Formula; Symmetry; Functional; Compression modulus [GPa]
Co2CuAl5; Pm; PBEsol; 136
Ga5P3Se3; Pmm2; HSEsol; 62
LaPtSb; P3m1; HSE06; 96
Sc6RuP2; P-62m; PET-OMat-S (machine-learned potential); 87
LaTiPd2Zn; I-4m2; SevenNet-l3i5 (machine-learned potential); 97
Ca6Se3O2; C2/m; PBEsol; 52
ordered ScIn0.5Al1.5Sb3; Pm; PET-OMat-S (machine-learned potential); 47
ordered In0.5Ga0.5Sb; P3m1; PET-MAD-S 1.6 (machine-learned potential); 44
LaH2I; R-3m; vdW-DF-cx; 32
CaAgZnAl2; Imm2; PET-MAD-S 1.6 (machine-learned potential); 63
NaLiAg2HfS4; P-42m; vdW-DF3-opt1; 32
Ga2Se2S3; C2/m; HSE06+D3(BJ); 28